First-principles data

Task: estimate the RPBE on r2SCAN geometries result for the recoil ejection of H2O from the surface of amorphous HfO2 with 6.7 OH per nm², then modified (added HCl: 0.8 per nm²) (kick along the outward normal to the group H2O as a whole, which has 1 O-Hf bond to the surface and whose O lies 0.73 Å below the highest atom, 1.19 nm² cell at 0 K) (remark: not checked against measurements; a learned potential made the glass).
Answer: unrelaxed binding energy of H$_2$O (cost of removal as a neutral unit, all atoms fixed) 1.49 eV

Q: What does HSE06 on r2SCAN geometries give for the recoil ejection of In from the surface of pristine (110) facet of In$_{0.5}$Ga$_{0.5}$As (kick 50° from the outward normal at a random open azimuth to the In atom, which has 3 In-As bonds to the surface and lies 0.71 Å below the highest atom, 1.46 nm² cell at 0 K) (remark: not checked against measurements)?
A: The unrelaxed removal energy of neutral In (all atoms fixed) is 5.30 eV.

Q: What does PBEsol on r2SCAN geometries give for the recoil ejection of GeCl from the surface of HCl/Ge(100) at a coverage of 3.1 HCl per nm² (starting from the clean p(2×2) buckled-dimer surface) (kick along the outward normal to the group GeCl as a whole, which has 3 Ge-Ge bonds to the surface and whose Ge lies 2.03 Å below the highest atom, 1.28 nm² cell at 0 K) (remark: the same calculation in r2SCAN missed its lab check on differences between elements' cohesive energies)?
A: The unrelaxed binding energy of GeCl (cost of removal as a neutral unit, all atoms fixed) is 5.05 eV.

Q: What does r2SCAN+rVV10 on r2SCAN geometries give for the recoil ejection of AlF2 from the surface of fluorinated α-Al$_2$O$_3$(0001) with 5.1 singly coordinated and 5.1 bridging F per nm² (kick along the outward normal to the group AlF2 as a whole with ligands that it shared with its neighbours, which has 2 Al-O and 2 F-Al bonds to the surface and whose Al lies 1.61 Å below the highest atom, 1.37 nm² cell at 0 K) (remark: not checked against measurements)?
A: The unrelaxed binding energy of AlF$_2$ (cost of removal as a neutral unit, all atoms fixed) is 11.26 eV.

Q: What does r2SCAN+rVV10 on r2SCAN geometries give for the recoil ejection of Si from the surface of NH$_2$/H co-terminated Si(100)-(2×1), one of each per dimer, NH$_2$ aligned on one side of the row (kick along the outward normal to the Si atom, which has 4 Si-Si bonds to the surface and lies 3.49 Å below the highest atom, 1.18 nm² cell at 0 K) (remark: the same calculation in r2SCAN missed its lab check on differences between elements' cohesive energies)?
A: The unrelaxed removal energy of neutral Si (all atoms fixed) is 9.07 eV.

Q: What does r²SCAN give for the recoil ejection of Si from the surface of NH$_2$/NH-terminated a-Si$_3$N$_4$, reconstructed, then dosed with HF at 3.4 nm⁻² (kick along the outward normal to the Si atom and not to its ligands, which has 3 Si-N and 1 Si-F bonds to the surface or its ligands and lies 2.02 Å below the highest atom, 1.16 nm² cell at 0 K) (remark: not checked against measurements; a learned potential made the glass)?
A: The unrelaxed removal energy of neutral Si (all atoms fixed) is 18.75 eV.

Task: estimate the r²SCAN result for the recoil ejection of W from the surface of (110) surface of tungsten, initially bare, with 10.6 oxygen atoms added per square nanometer (kick along the outward normal to the W atom, which has 10 W-W and 3 W-O bonds to the surface and lies 1.16 Å below the highest atom, 0.85 nm² cell at 0 K) (remark: this method missed its lab check on differences between elements' cohesive energies; the free atom's calculated spin isn't the real one's).
Answer: unrelaxed removal energy of neutral W (all atoms fixed) 12.62 eV

Task: estimate the PBEsol on r2SCAN geometries result for the recoil ejection of O from the surface of bare anatase TiO2(101) (kick along the outward normal to the O atom, which has 2 O-Ti bonds to the surface and is outermost, 1.16 nm² cell at 0 K) (remark: not checked against measurements).
Answer: unrelaxed removal energy of neutral O (all atoms fixed) 8.99 eV

Q: What does RPBE on r2SCAN geometries give for the recoil ejection of ZnF from the surface of wurtzite ZnO(10-10), initially bare, with O replaced by 2 F at 4.5 per nm² (kick along the outward normal to the group ZnF as a whole with ligands that it shared with its neighbours, which has 1 Zn-O, 4 Zn-F and 1 F-Zn bonds to the surface and whose Zn lies 0.88 Å below the highest atom, 1.34 nm² cell at 0 K) (remark: not checked against measurements)?
A: The unrelaxed binding energy of ZnF (cost of removal as a neutral unit, all atoms fixed) is 6.15 eV.

Task: estimate the PBEsol on r2SCAN geometries result for the recoil ejection of O from the surface of (111) surface of aluminum, initially bare, with 10.9 oxygen atoms added per square nanometer (kick along the outward normal to the O atom, which has 3 O-Al bonds to the surface and lies 0.02 Å below the highest atom, 0.83 nm² cell at 0 K) (remark: the same calculation in r2SCAN missed its lab check on differences between elements' cohesive energies).
Answer: unrelaxed removal energy of neutral O (all atoms fixed) 8.69 eV

Task: estimate the PBEsol on r2SCAN geometries result for the recoil ejection of ZnCl from the surface of rearranged form of amorphous InGaZnO4 with OH, then modified (added HCl: 5.2 per nm²) (kick along the outward normal to the group ZnCl as a whole, which has 1 Zn-O and 2 Zn-Cl bonds to the surface and whose Zn lies 1.47 Å below the highest atom, 1.16 nm² cell at 0 K) (remark: not checked against measurements; a learned potential made the glass).
Answer: unrelaxed binding energy of ZnCl (cost of removal as a neutral unit, all atoms fixed) 5.99 eV

Q: What does PBEsol on r2SCAN geometries give for the recoil ejection of P from the surface of pristine (110) facet of InP (kick 50° from the outward normal at a random open azimuth to the P atom, which has 3 P-In bonds to the surface and lies 0.01 Å below the highest atom, 1.47 nm² cell at 0 K) (remark: not checked against measurements)?
A: The unrelaxed removal energy of neutral P (all atoms fixed) is 5.66 eV.

Task: estimate the r2SCAN+rVV10 on r2SCAN geometries result for the recoil ejection of O from the surface of uncovered rutile SnO$_2$(110) surface (kick 25° from the outward normal at a random open azimuth to the O atom, which has 2 O-Sn bonds to the surface and is outermost, 1.29 nm² cell at 0 K) (remark: not checked against measurements; not converged with the k-mesh).
Answer: unrelaxed removal energy of neutral O (all atoms fixed) 5.60 eV

Q: What does r2SCAN+rVV10 on r2SCAN geometries give for the recoil ejection of IrO from the surface of Ir(111), with a quarter layer of O in fcc hollows (2×2) (kick along the outward normal to the group IrO as a whole with ligands that it shared with its neighbours, which has 9 Ir-Ir and 2 O-Ir bonds to the surface and whose Ir lies 1.22 Å below the highest atom, 1.02 nm² cell at 0 K) (remark: the same calculation in r2SCAN missed its lab check on differences between elements' cohesive energies)?
A: The unrelaxed binding energy of IrO (cost of removal as a neutral unit, all atoms fixed) is 10.54 eV.

Q: What does r²SCAN give for the recoil ejection of MoN from the surface of (100) surface of molybdenum, initially bare, with 15.2 nitrogen atoms added per square nanometer (kick along the outward normal to the group MoN as a whole with ligands that it shared with its neighbours, which has 8 Mo-Mo, 3 Mo-N and 2 N-Mo bonds to the surface and whose Mo lies 1.07 Å below the highest atom, 0.79 nm² cell at 0 K) (remark: this method missed its lab check on differences between elements' cohesive energies)?
A: The unrelaxed binding energy of MoN (cost of removal as a neutral unit, all atoms fixed) is 10.17 eV.

Q: What does r²SCAN give for the recoil ejection of O from the surface of fluorinated bixbyite In$_2$O$_3$(111), 3.4 bridge-bonded F per nm² (kick along the outward normal to the O atom, which has 4 O-In bonds to the surface and lies 1.83 Å below the highest atom, 1.78 nm² cell at 0 K) (remark: not checked against measurements)?
A: The unrelaxed removal energy of neutral O (all atoms fixed) is 6.55 eV.

Q: What does RPBE on r2SCAN geometries give for the recoil ejection of TiCl from the surface of initially clean TiN(100) surface with Cl added to a coverage of 5.6 × 10¹⁴ cm⁻² (kick along the outward normal to the group TiCl as a whole, which has 5 Ti-N bonds to the surface and whose Ti lies 2.25 Å below the highest atom, 0.71 nm² cell at 0 K) (remark: not checked against measurements)?
A: The unrelaxed binding energy of TiCl (cost of removal as a neutral unit, all atoms fixed) is 7.19 eV.

Task: estimate the PBEsol on r2SCAN geometries result for the recoil ejection of N from the surface of unsupported monolayer h-BN (kick along the outward normal to the N atom, which has 3 N-B bonds to the surface and is outermost, 4.06 nm² cell at 0 K) (remark: not checked against measurements).
Answer: unrelaxed removal energy of neutral N (all atoms fixed) 13.56 eV

Task: estimate the r²SCAN result for the recoil ejection of HCl from the surface of (0001) surface of α-quartz SiO$_2$ bearing 9.7 geminal silanols per nm², with 4.2 HCl per nm² added (kick along the outward normal to the group HCl as a whole, which has no covalent bonds to the surface and whose H lies 0.93 Å below the highest atom, 1.44 nm² cell at 0 K) (remark: not checked against measurements).
Answer: unrelaxed binding energy of HCl (cost of removal as a neutral unit, all atoms fixed) 0.33 eV

Task: estimate the PBEsol on r2SCAN geometries result for the recoil ejection of Sb from the surface of pristine (110) facet of GaSb (kick along the outward normal to the Sb atom, which has 3 Sb-Ga bonds to the surface and is outermost, 1.58 nm² cell at 0 K) (remark: not checked against measurements).
Answer: unrelaxed removal energy of neutral Sb (all atoms fixed) 5.36 eV